First-principles data

spinel LiTi2O4 [Fd-3m] | r2SCAN+rVV10 | spin moment of Ti: 0.20 μB